Calculated properties

| Formula | Case | Theory | Remark | Result |
|---|---|---|---|---|
| aqueous cleavage of the Si-O bond of Si(CH3)3-OSi(OH)3 (a cluster model of a silylated oxide or low-k film) by HF | 3 extra explicit H2O, [etchant] = 1 M, associative pathway | DLPNO-CCSD(T)/CBS//B3LYP-D4 plus ωB97M-V/SMD solvation | this method missed its lab check; the change with temperature is unreliable | log10 of the reaction rate per bond in 1/s from the Eyring equation at 80 °C with 1 M etchant -7.5 |
| the aqueous oxidation of the Ga-As bond of Ga(OH)2(H2O)-AsH2 (a cluster model of GaAs) by H2O2 | 1 further explicit water, etchant at 1 mol/L, multistep oxidation | ωB97M-V/C-PCM//B3LYP-D4 | this method missed its lab check; the change with temperature is unreliable; B3LYP-D4 and ωB97M-V disagree, so the saddle may be misplaced; probably too high, as this functional overestimates saddles with a long O-O bond; the metal has fewer neighbors than in many solids, so may react far more easily than its film; the metal may hold too few waters; ωB97M-V's barriers on metals are below measured ones | log10 of the reaction rate per bond in 1/s from the Eyring equation at 80 °C with 1 M etchant -5.4 |
| cleavage of the In–As bond by aqueous OH⁻ in the InCl$_{2}$(H$_{2}$O)-AsH$_{2}$ cluster model of InAs | hydrolytic pathway, 1 M etchant, 3 added explicit waters | r2SCAN-D4/SMD//B3LYP-D4 | this method missed its lab check; the change with temperature is unreliable; the metal has fewer neighbors than in many solids, so may react far more easily than its film; the metal may hold too few waters; ωB97M-V's barriers on metals are below measured ones | log10 of the reaction rate per bond in 1/s from the Eyring equation at 80 °C with 1 M etchant -2.0 |
| aqueous cleavage of the Si-Ge bond of Si(OSiH3)2(GeH3)-GeH3 (a cluster model of SiGe under its native oxide) by F⁻ | 3 extra explicit H2O, [etchant] = 1 M, associative pathway | PBE0-D3(BJ)/SMD//B3LYP-D4 | this method missed its lab check; the change with temperature is unreliable; rough, as its top isn't a saddle; ωB97M-V's barriers for Ge and SiGe are far above those from measured etch rates | log10 of the reaction rate per bond in 1/s from the Eyring equation at 80 °C with 1 M etchant 3.5 |
| the aqueous oxidation of the Si-Si bond of SiH2(OH)-SiH2BH3⁻ (a cluster model of boron-doped silicon) by peracetic acid | 3 further explicit waters, etchant at 1 mol/L, multistep oxidation | LC-ωPBE-D3(BJ)/SMD//B3LYP-D4 | this method missed its lab check; the change with temperature is unreliable | log10 of the reaction rate per bond in 1/s from the Eyring equation at 80 °C with 1 M etchant -5.0 |
| wet-etch step in which HCl in water breaks the In-P bond of the InP cluster model In(OH)$_{2}$(H$_{2}$O)-PH$_{2}$ | via initial addition of the incoming ligand to the metal, 1 M etchant as a preformed complex, 3 added explicit waters | PBE0-D3(BJ)/SMD//B3LYP-D4 | this method missed its lab check; the change with temperature is unreliable; the metal has fewer neighbors than in many solids, so may react far more easily than its film; the metal may hold too few waters; ωB97M-V's barriers on metals are below measured ones | common logarithm of the transition-state theory (TST) rate per bond per second with 1 molar pre-associated etchant at 80 °C 0.4 |
| aqueous cleavage of the Si-O bond of Si(CH2NH2)(OH)2-OSiH3 (a cluster model of a low-k film or a silane's monolayer) by water (helped by H3PO4) | 3 extra explicit H2O, [etchant] = 1 M, associative pathway | r2SCAN-D4/SMD//B3LYP-D4 | this method missed its lab check; the change with temperature is unreliable | log10 of the reaction rate per bond in 1/s from the Eyring equation at 80 °C with 1 M etchant 5.4; log10 of the reaction rate per bond in 1/s from the Eyring equation at 160 °C with 1 M etchant 6.8 |
| Si–O bond cleavage in Si(OSiH$_{3}$)$_{2}$F-OSiH$_{3}$ (a cluster model of SiO$_{2}$) by H$_{2}$O$_{2}$ in aqueous solution with the reagent's O–O bond left intact | 3 extra explicit H2O, [etchant] = 1 M, associative pathway | ωB97M-V/C-PCM//B3LYP-D4 | this method missed its lab check; the change with temperature is unreliable | log10 of the reaction rate per bond in 1/s from the Eyring equation at 80 °C with 1 M etchant -0.9 |
| Si-N cleavage reaction in the SiN_x wet etch by aqueous HF (model cluster Si(NHSiH$_{3}$)(NH$_{2}$)$_{2}$-NH$_{2}$) | 3 extra explicit H2O, [etchant] = 1 M, associative pathway | ωB97M-V/C-PCM//B3LYP-D4 | this method missed its lab check; the change with temperature is unreliable; ωB97M-V's Si-N barriers are far below those from measured etch rates | log10 of the reaction rate per bond in 1/s from the Eyring equation at 80 °C with 1 M etchant 8.2 |
| wet-etch step in which HF in water breaks the Ga-Sb bond of the GaSb cluster model GaCl$_{2}$(H$_{2}$O)-SbH$_{2}$ | 3 additional explicit water molecules, 1 M etchant, pathway in which the metal first binds the incoming group | ωB97M-V/C-PCM//B3LYP-D4 | this method missed its lab check; the change with temperature is unreliable; the metal has fewer neighbors than in many solids, so may react far more easily than its film; the metal may hold too few waters; ωB97M-V's barriers on metals are below measured ones | log10 of the reaction rate per bond in 1/s from the Eyring equation at 80 °C with 1 M etchant -2.1 |
| the aqueous cleavage of the Si-N bond of SiH(OH)2-NHSiH3 (a cluster model of silicon nitride) by HF | 3 further explicit waters, etchant at 1 mol/L, associative path | ωB97M-V/C-PCM//B3LYP-D4 | this method missed its lab check; the change with temperature is unreliable; ωB97M-V's Si-N barriers are far below those from measured etch rates | log10 of the reaction rate per bond in 1/s from the Eyring equation at 80 °C with 1 M etchant 3.4 |
| Si(OH)$_{3}$-N(SiH$_{3}$)$_{2}$ + H$_{3}$O⁺ acid hydrolysis reaction in water (Si–N cleavage, silicon nitride cluster model) | 3 extra explicit H2O, [etchant] = 1 M, associative pathway | r2SCAN-D4/SMD//B3LYP-D4 | this method missed its lab check; the change with temperature is unreliable; ωB97M-V's Si-N barriers are far below those from measured etch rates | log10 of the reaction rate per bond in 1/s from the Eyring equation at 80 °C with 1 M etchant 0.5; log10 of the reaction rate per bond in 1/s from the Eyring equation at 160 °C with 1 M etchant 0.9 |
| wet-etch step in which HBr in water breaks the In-Sb bond of the InSb cluster model InCl$_{2}$(H$_{2}$O)-SbH$_{2}$ | via initial addition of the incoming ligand to the metal, 1 M etchant as a preformed complex, 3 added explicit waters | PBE0-D3(BJ)/SMD//B3LYP-D4 | this method missed its lab check; the change with temperature is unreliable; the metal has fewer neighbors than in many solids, so may react far more easily than its film; the metal may hold too few waters; ωB97M-V's barriers on metals are below measured ones | common logarithm of the transition-state theory (TST) rate per bond per second with 1 molar pre-associated etchant at 80 °C 0.8 |
| HF-induced Ga–O cleavage of Ga(OH)$_{2}$(H$_{2}$O)–OZn(OH)(H$_{2}$O)$_{2}$ in the aqueous phase (cluster representing an oxide of In, Ga, Zn or Sn, such as IGZO or ITO) | 3 additional explicit water molecules, 1 M etchant, pathway in which the metal first binds the incoming group | LC-ωPBE-D3(BJ)/SMD//B3LYP-D4 | this method missed its lab check; the change with temperature is unreliable; the metal has fewer neighbors than in many solids, so may react far more easily than its film; the metal may hold too few waters; ωB97M-V's barriers on metals are below measured ones; forms with a further bridge, which can be much lower, were left out | log10 of the reaction rate per bond in 1/s from the Eyring equation at 80 °C with 1 M etchant 8.6 |
| aqueous cleavage of the Ti-N bond of Ti(OOH)(OH)2-NHTi(OH)3 (a cluster model of titanium nitride in peroxide) by H3PO4 | 3 additional explicit water molecules, 1 M etchant, pathway in which the metal first binds the incoming group | ωB97M-V/C-PCM//B3LYP-D4 | this method missed its lab check; the change with temperature is unreliable; the metal has fewer neighbors than in many solids, so may react far more easily than its film; the metal may hold too few waters; ωB97M-V's barriers on metals are below measured ones; forms with a further bridge, which can be much lower, were left out | log10 of the reaction rate per bond in 1/s from the Eyring equation at 80 °C with 1 M etchant 4.0; log10 of the reaction rate per bond in 1/s from the Eyring equation at 160 °C with 1 M etchant 3.6 |
| the aqueous cleavage of the Si-O bond of SiF3-OB(OH)2 (a cluster model of borosilicate glass) by HF2⁻ | 3 further explicit waters, etchant at 1 mol/L, associative path | ωB97M-V/C-PCM//B3LYP-D4 | this method missed its lab check; the change with temperature is unreliable | log10 of the reaction rate per bond in 1/s from the Eyring equation at 80 °C with 1 M etchant 8.6 |